According to RPBE//rev-vdW-DF2, the reaction RuCp2* → Ru(cyclo[CCHCHCHCH])(Cp)* + H* on Ru(10-15) precovered with 8.9 NH per nm² (A = 1.69 nm²) (remark: any barrier to entering the layer is left out) has a TS energy vs. gas-phase reactant of 1.34 eV. At the r²SCAN+rVV10//rev-vdW-DF2 level, the reaction BH3* → BH2* + H* on Ir(211) precovered with 14.6 F per nm² (1.09 nm² cell) (remark: the same calculation in rev-vdW-DF2 missed its lab check on clean surfaces' barriers; the layer has a lower arrangement that the search missed; the barrier may be far too high, as the path may not begin at the reactant's lowest pose; the saddle has no imaginary mode on a rigid slab; the layer rearranges into a higher form than its reference, and a lower one may exist; any barrier to entering the layer is left out; the saddle is mainly another motion than the bond's breaking) shows a TS energy vs. gas-phase reactant of -1.98 eV. According to r²SCAN+rVV10//rev-vdW-DF2, N₂H₄* → NH₂NH* + H* on Mo(110) precovered with 2.9 (CH₃)₃CN/nm² (A = 1.75 nm²) (remark: the same calculation in rev-vdW-DF2 missed its lab check on clean surfaces' barriers; any barrier to entering the layer is left out) has a TS energy vs. gas-phase reactant of -0.68 eV. At the rev-vdW-DF2 level, the reaction Rh(cod)(Cp)* → Rh(cod)* + (Cp)* on Rh(111) precovered with 7.6 O per nm² (1.57 nm² cell, cod: 1,5-cyclooctadiene) (remark: this method missed its lab check on clean surfaces' barriers; the layer has a lower arrangement that the search missed; the search may have missed a lower arrangement of the layer; the path may rise further; any barrier to entering the layer is left out; only an estimate, as no saddle converged) shows a TS energy vs. gas-phase reactant of -0.45 eV. According to rev-vdW-DF2, the reaction Ru(tmm)(CO)3* → Ru(tmm)(CO)2* + CO* on Al-terminated RuAl(100) precovered with 14.9 Al per nm² (1.61 nm² cell, tmm: trimethylenemethane) (remark: this method missed its lab check on clean surfaces' barriers; the saddle has no imaginary mode on a rigid slab; the surface itself rearranges; the layer is metastable) has a TS energy vs. gas-phase reactant of -2.18 eV. According to rev-vdW-DF2, Cl loss from Si₂Cl₆* to give SiCl₂SiCl₃* and Cl* on the Si-terminated (112) facet of tetragonal-phase MoSi₂ already covered by 6.5 Cl adatoms per nm² (A = 1.24 nm²) (remark: this method missed its lab check on clean surfaces' barriers; the saddle has no imaginary mode on a rigid slab; the surface itself rearranges; the layer rearranges into a higher form than its reference, and a lower one may exist; may include a further rebuilding of the surface; the barrier may be too low, as DFT didn't follow the whole path) has a TS energy vs. gas-phase reactant of 1.30 eV.